DFT results

Crystal; Space group; Case; Method; Remark; Result; measured
ScCaSb; No. 129; neutral point defect Sc_Ca, 24-atom cell; DFT (r2SCAN); -; "average outward displacement of the defect's nearest neighbors -0.049 angstrom; largest displacement of a host atom 0.091 angstrom"; -
AlCuTe₂; No. 156; -; DFT (r2SCAN); -; theoretical electronic band gap 0.00 eV; AlCuTe2 (I-42d): band gap 2.06 eV (approximate)
Sc2Ti2Sn2N; I4/mmm; (001) surface, 22.1 Å film; DFT (r2SCAN); -; vacuum work function 3.54 eV; -
Ba2SrLu4O9; R32; -; BEEF-vdW; doubtful: it includes the strain energy of another functional's geometry; enthalpy of formation -3.27 eV/atom; -
CuLi₄NCl₂; No. 71; -; EV93; doubtful; average electron effective mass 0.47 m0; -
TaTiNb5V5; P2/m; -; rev-vdW-DF2; -; near-Fermi-level density of states (DOS, window half-width ≈ 0.4 eV) 1.523 states/eV per atom; -
MgCdHg2Te4; P4mm; -; DFT (r2SCAN); -; atomic volume 28.6 Å3/atom; -
CuPt₃Mn; No. 63; (001)-oriented surface, 7.7 Å film; r2SCAN+rVV10; "not the ground state; doubtful: it includes the strain energy of another functional's geometry"; surface formation energy 2.36 J m-2; -